First-principles data

Compound & Symmetry & System & Theory & Remark & Result \\
\hline
monoclinic HfO2 & P21/c & Na on Hf's site, net spin 1 μB at charge -2 and 0 μB at charge -3 & r²SCAN & one charge is never the lowest (negative U); the host also self-traps holes; from an extrapolated curve; such barriers missed their lab check, and real ones can be far lower & classical h⁺ capture barrier (CCD curve crossing, q_initial = -3) 0.02 eV; Marcus hole-capture barrier, q = -3 0.06 eV \\
alpha-aluminum oxide & - & Co in an interstitial position, total magnetic moment 3 μB for q = +2 and 2 μB for q = +1 & HSE & such barriers missed their lab check, and real ones can be far lower & classical thermal barrier for electron capture from the 1D configuration-coordinate model, starting charge state +2 2.35 eV; Marcus barrier for electron capture in charge state +2 2.15 eV; classical h⁺ capture barrier (CCD curve crossing, q_initial = +1) 1.11 eV; Marcus hole-capture barrier, q = +1 1.09 eV \\
zinc-blende gallium arsenide & F-43m & substitutional Ru on the Ga site, total magnetic moment 1 μB for q = 0 and 2 μB for q = -1 & DD-r2SCAN & the spin is unsure; from an extrapolated curve; such barriers missed their lab check, and real ones can be far lower & classical thermal barrier for electron capture from the 1D configuration-coordinate model, starting charge state 0 0.02 eV; classical h⁺ capture barrier (CCD curve crossing, q_initial = -1) 1.44 eV \\
diamond (carbon) & - & substitutional Be atom, total magnetic moment 2 μB for q = 0 and 1 μB for q = -1 & HSE & the spin is unsure; the carrier changes its orbital on the way; from an extrapolated curve; such barriers missed their lab check, and real ones can be far lower & classical h⁺ capture barrier (CCD curve crossing, q_initial = -1) 0.83 eV \\